Calculated properties

## HfNiSi2 in P4/nmm, tetragonal
vdW-DF-C09 results
electronic density of states near the Fermi level (within about 0.4 eV): 0.596 states/eV per atom

## RuAl12 in Im-3
MS-PBEl results
electronic density of states near the Fermi level (within about 0.4 eV): 0.269 states/eV per atom

## Ni3AuSn6 in C2/m, monoclinic
r2SCAN meta-GGA results
electronic density of states near the Fermi level (within about 0.4 eV): 0.354 states/eV per atom

## MgRh4In3 in I4/mmm, tetragonal, Tl atom occupying an In lattice site (TlIn) (site 1 of 2), 16.7% Tl substitution
DFT (PBEsol) results
electronic density of states near the Fermi level (within about 0.4 eV): 0.277 states/eV per atom